Calculated properties

Q: What does rev-vdW-DF2 give for In3Se2S (Cm)?
A: The hole mass (harmonic mean over directions) is 0.136 m_e.

Q: What does rev-vdW-DF2 give for a freestanding sheet of CoIrCl₆ (C2) (1 layer)?
A: The formation energy is -0.7 eV per atom.

Q: What does PBEsol give for LaLuY₂O₆ (Cm)?
A: The volume is 14 Å³ per atom.

As measured, the (10-10) surface of SiO2 (P3221) has a surface energy of 1.03 J/m² (quartz, single crystal, (10-10) face, fracture surface energy, may include dissipation, double cantilever beam cleavage).
Q: What does PBEsol give for alpha-quartz silicon(IV) oxide(101̄0) (P3₂21) (11.4 Å film)?
A: The surface energy is 2.5 J/m².

Q: What does PBEsol give for Ta₂NbC₃(101̄0) (P3̄m1) (10.9 Å film)?
A: The mean distance to the nearest neighbour is 2.114 Å, the distance between the film's outermost nuclei is 9.678 Å and the shortest distance between two atoms is 2.012 Å.

Task: estimate the PBE result for Ti_Hf in HfZrC₂ (R3̄m) (1 in 7).
Answer: density of states within about 0.4 eV of the Fermi level 0.158 states/eV per atom

Task: estimate the PBE+D3(BJ) result for a freestanding sheet of Cd₃ZnCl₈ (C2/m) (2 layers).
Answer: mean distance to the nearest neighbour 2.576 Å, height between the outermost atoms 8.956 Å and mean spacing of the layers 5.908 Å

Task: estimate the PBE result for Pt₂GeSi(010) (Pmc2₁) (6.0 Å film) (remark: doubtful: it includes the strain energy of another functional's geometry).
Answer: surface energy 1.7 J/m²

Task: estimate the PBE result for Ni₂GeSi (Pmn2₁).
Answer: volume 13 Å³ per atom

Q: What does PBEsol give for G-phase MnAl₁₂(001) (3.7 Å film)?
A: The work function is 4.1 eV.

Q: What does PBEsol give for Si₂CGe(112̄0) (R3m) (6.8 Å film)?
A: The density of states within about 0.2 eV of the Fermi level is 0.195 states/eV per atom.

Task: estimate the rev-vdW-DF2 result for MoPt₃SSe₄Te₃ (Pm).
Answer: formation energy -0.1 eV per atom

Q: What does PBE+D3(BJ) give for Se_W (q = 0) (site 4 of 4) in W₄Se₅Te₃ (P3m1) (36-atom cell)?
A: The mean outward shift of the defect site's first shell of neighbours is 0.179 Å and the largest shift of a host atom is 0.336 Å.

Q: What does r²SCAN+D3(BJ) give for a neutral Ta-on-Mo antisite in TaMoS2Se2 (R3m) (24-atom cell, from the pure elements)?
A: The formation energy is -0.7 eV.

Q: What does PBE give for Co₂GeSi(001) (P2₁) (4.5 Å film)?
A: The work function is 4.6 eV.

Q: What does PBEsol give for LiCa (P4/mmm) (remark: doubtful: the cell and its end members may not have kept one structure)?
A: The energy of mixing from Ca and Li in the Fm-3m structure is 11.61 meV/atom.